DFT results

According to PET-OMat-S (machine-learned potential), Ge4SSeTe2 (R3m, No. 160) (remark: without LO-TO splitting) has a highest optical phonon frequency at Γ of 230 cm-1.
At the evGW0@r2SCAN level, CuKCs2F6 (Fm-3m, No. 225) shows a calculated energy band gap of 6.37 eV.
According to r2SCAN, Pb2SnSiO8 (C2/m, No. 12) has a hole eff. mass (directional harmonic avg.) of 2.450 m0.
According to PET-OMAD-S (machine-learned potential), TiZrNb2N4 (P3m1, No. 156) has a ΔE_f of -1.62 eV per atom.
According to r2SCAN+D3(BJ)-ATM, Zn2Pt3V (P4/mmm, No. 123) has a V/N of 14.0 A^3/atom.
Experiment gives BaMoO4 (scheelite, I41/a) an optical gap of 4.3 eV (powder, solid-state synthesis at 900 C, crystallite size 154 nm, UV-Vis absorption). According to HSEsol, barium molybdate(VI) (BaMoO4) (I41/amd, No. 141) has a calculated lowest direct band-gap energy E_dir of 5.420 eV.
According to r2SCAN, Ni6GeSi2 (P-62m, No. 189) has a DOS within ~0.2 eV of E_F of 0.338 states/eV per atom.
At the rev-vdW-DF2 level, Ta2Zr5 (I4/mmm) shows a DOS within ~0.2 eV of E_F of 1.478 states/eV per atom.
According to PET-OMAD-S+D3(BJ) (machine-learned potential), YSc2InN4 (P4mm) (remark: without LO-TO splitting) has a highest optical phonon frequency at Γ of 622 cm-1.
At the r2SCAN level, AlBN2 (Pmc21, No. 26) (under biaxial strain of -1% in the (001) plane) shows a cell parameter a of 2.797 Å, a length of lattice vector b of 4.953 Å, a unit cell dimension c of 4.578 Å, a density of 3.447 g/cc, an average nearest-neighbor distance of 1.651 Å and a shortest B–neighbor distance in the first coordination shell of 1.554 Å.
According to r2SCAN+rVV10, Ga4P2AsSb (I-42m, No. 121) has a hole eff. mass (directional harmonic avg.) of 0.160 m0.
At the SevenNet-l3i5 (machine-learned potential) level, Zn3CdSe3Te (R3m, No. 160) shows a C44 of 16.07 GPa, a Voigt-Reuss-Hill Poisson ratio ν_VRH of 0.336, a longitudinal wave velocity of the polycrystalline aggregate of 3.807 km s⁻¹, a S-wave velocity of the polycrystalline material of 1.894 km s⁻¹ and a Debye temperature (elastic) of 212.0 K.
At the r2SCAN level, KHCl2 (C2/c, No. 15) shows a calculated energy band gap of 6.05 eV.
At the HSE06 level, NbGaN2 (P3m1) (remark: without LO-TO splitting) shows a highest optical phonon frequency at Γ of 634 cm-1.
According to HSE06+BSE, zinc fluorozirconate (ZnZrF6) (R-3, No. 148) has a binding energy of the lowest zero-momentum exciton of 2.632 eV, a lowest bright exciton energy of 6.575 eV and a n at 589 nm including e–h interaction of 1.532.
At the PET-MAD-S 1.6 (machine-learned potential) level, Zn2CaP2 (P-3m1, No. 164) (+3% [11-20] uniaxial strain) shows a strain energy of 6.538 meV per atom and a uniaxial normal stress (compression negative) of 3.615 GPa.